DFT results

We ran r2SCAN+U on TiZrAm2O6 (#87) and found that its DOS at EF is 0.081 per eV per atom.
When Mg3Pd3Sn (Cmmm) is calculated with r²SCAN, the interband ε2 at 3 eV is 7.9 and the interband ε2 at 5 eV is 5.2.
When Yb5Ge4 (#62) is calculated with r²SCAN, the total magnetic moment per atom is 0.22 μB/atom.
We ran r²SCAN on Ga2Fe2Sc2C (#12) and found that its Vzz at the Ga nucleus is -5.70 ×10²¹ V/m², its asymmetry parameter of the electric field gradient at Ga is 0.68, its size of the Ga NMR quadrupolar coupling CQ is 23.6 MHz, its maximum gallium nuclear quadrupole resonance (NQR) frequency is 12.6 MHz, its Vzz at the C nucleus is -1.53 ×10²¹ V/m² and its asymmetry parameter of the electric field gradient at C is 0.53.
We ran r2SCAN+U on PuTl6Br8 (#162) and found that its average Bader charge of Tl is 0.67 e, its average Bader charge of Pu is 1.54 e and its average Bader charge of Br is -0.70 e.
When MnMg2F6 (#162) is calculated with r2SCAN+U, the Vzz at the Mg nucleus is 0.53 ×10²¹ V/m², the asymmetry parameter of the electric field gradient at Mg is 0.00, the size of the Mg NMR quadrupolar coupling CQ is 2.56 MHz, the maximum magnesium nuclear quadrupole resonance (NQR) frequency is 0.767 MHz, the Vzz at the Mn nucleus is 0.25 ×10²¹ V/m² and the asymmetry parameter of the electric field gradient at Mn is 0.00.
When HfPt2Zn (I4/mmm) is calculated with r²SCAN, the DOS at EF is 0.087 per eV per atom.
When GaPt7Ca2P3 (#119) is calculated with r²SCAN, the Fermi-level density of states g(EF) in the presence of SOC is 0.30 per eV per atom.